Calculated properties

[PW91] ZrPtGe2 (space group Pmn21, #31), (100) surface, 6.2 Å film: density of states within about 0.2 eV of the Fermi level = 0.495 states/eV per atom
[GGA-PBEsol] Au2AgSn (space group Cmcm), (001) surface, 4.9 Å film: calculated band gap = 0.00 eV
[GGA-PBE] Ga2AlP2As (space group Imm2, #44), (010) surface, 7.8 Å film: calculated smallest direct gap = 1.668 eV
[MS2] HgTe (space group F-43m), (110) surface, 11.5 Å film: electron affinity = 4.50 eV; vs observed: HgTe (F-43m): electron affinity 5.5 eV
[revPBE] GeSi3 (space group P2/m), (001) surface, 13.4 Å film, hydrogen-capped (remark: doubtful): surface energy relative to the bulk and H2 molecules = 0.243 J/m²
[MACE-MPA-0 (machine-learned potential)] ordered Mg0.5Zn0.5O (space group R-3m, #166), (11-20) surface, 5.9 Å film: surface energy = 1.66 J/m²
[r²SCAN] silicon dioxide, (110) thin film, about 11 Å thick, with Se for the outermost O: ionization energy = 6.78 eV
[GGA-PBE] CdHgZnS3 (space group P3m1, #156), (11-20) surface, 8.2 Å film: ionization energy = 5.90 eV
[GGA-PBEsol] ordered Mg0.75Zn0.25O (space group Pm-3m, #221) (remark: doubtful: it includes the strain energy of another functional's geometry): energy of mixing from ZnO and MgO in the Fm-3m structure = -7.375 meV/atom
[GGA-PBEsol] Cu5Zn2 (space group C2/m, #12), (001) surface, 5.8 Å film: density of states within about 0.2 eV of the Fermi level = 0.272 states/eV per atom
[GGA-PBE] GeCSi6 (space group Pm) (remark: doubtful: it includes the strain energy of another functional's geometry): formation energy = 0.18 eV per atom
[GGA-PBE] rhodium aluminide, (110) thin film, about 8 Å thick, with Zr for the outermost Al: density of states within about 0.2 eV of the Fermi level = 0.614 states/eV per atom
[MACE-MPA-0 (machine-learned potential)] ScGaO3 (space group C2/m, #12) (remark: without LO-TO splitting): highest zone-center phonon = 686 cm⁻¹
[GGA-PBE] InGaZnO4 (space group R3m): calculated smallest direct gap = 1.507 eV; vs observed: InGaZnO4 (R-3m): band gap 3.5 eV (single crystal)
[LDA] WMo (space group P21/m), (001) surface, 10.4 Å film: calculated band gap = 0.00 eV
[GGA-PBEsol] ferroelectric orthorhombic hafnium dioxide, (100) surface, 10.4 Å film: surface energy = 1.60 J/m²